Simulation summary

With SevenNet-0 (machine-learned potential), we obtain for PbV3Ge4 in Amm2, No. 38 (remark: doubtful: it relaxed to a cell whose proportions differ from the given one's by over 8%) a formation energy of 0.2 eV per atom.
Calculations on orthorhombic perovskite barium titanium oxide with MACE-MPA-0+D3(BJ) (machine-learned potential) yield a formation energy of -3.3 eV per atom. Measurements on BaTiO3 (P4mm) find a formation enthalpy of -1659.8 kJ/mol (298 K).
Calculations on Ba2TiNbO6 in P-3m1, No. 164 with SevenNet-0 (machine-learned potential) yield a formation energy of -2.8 eV per atom.
Calculations on ordered InP0.5Sb0.5 in P-4m2, No. 115 (P-4m2 order with 50% unlike pairs) with PET-OMAD-S (machine-learned potential) yield a formation energy of -0.1 eV per atom.
With optB86b-vdW, we obtain for 12R-lead diiodide in R-3m, No. 166 (remark: doubtful: it includes the strain energy of another functional's geometry) a formation energy of -1.0 eV per atom. In experiments on PbI2 (P-3m1), the formation enthalpy is -175.48 kJ/mol (298 K).
With DFT-PBE, we obtain for tetragonal perovskite monostrontium ruthenate in I4/mcm, No. 140 a formation energy of -1.8 eV per atom.
Calculations on MnNiF4 in P4/nbm, No. 125 with DFT-PBEsol yield a formation energy of -1.8 eV per atom.
With DFT (LDA), we obtain for Sr2RuNbO6 in I4/m (remark: doubtful: it includes the strain energy of another functional's geometry) a formation energy of -2.8 eV per atom.
Calculations on Al2InGaO6 in R3 with DFT-r2SCAN (remark: doubtful: it includes the strain energy of another functional's geometry) yield a formation energy of -2.6 eV per atom.
Calculations on ordered CdS0.625Se0.375 in P3m1, No. 156 with PBE+D3(BJ) yield a formation energy of -0.6 eV per atom.
With optB88-vdW, we obtain for Sc2AlAs3 in P-6m2, No. 187 a formation energy of -0.9 eV per atom.
Calculations on La2CdTiO6 in Fm-3m with DFT-PBEsol yield a formation energy of -2.7 eV per atom.
Calculations on NiAg2 in Immm with DFT-r2SCAN yield a formation energy of 0.3 eV per atom.
With MACE-MPA-0 (machine-learned potential), we obtain for TiReSe4 in P-6m2, No. 187 (remark: doubtful: it includes the strain energy of another functional's geometry) a formation energy of -0.5 eV per atom.
With DFT-PBE, we obtain for AlYO3 in P3m1, No. 156 a formation energy of -3.0 eV per atom. Measurements on AlYO3 (perovskite, Pnma) find a formation enthalpy of -3.7589 eV/atom (298 K).
With MACE-MPA-0 (machine-learned potential), we obtain for NbMnFe4 in P-6m2, No. 187 a formation energy of -0.1 eV per atom.